First-principles data

Crystal & Symmetry & Method & ρλ product along the least favorable axis [×10⁻¹⁶ Ω m²] \\
\hline
Bi2Pd5Ca & Immm & DFT (r2SCAN) & 23.2 \\
orthorhombic TmBCO & - & DFT (r2SCAN) & 318 \\
SnSc5S4 & I4/m & DFT (r2SCAN) & 18.2 \\
Ru2CaGeC & Cmcm & DFT (r2SCAN) & 21.9 \\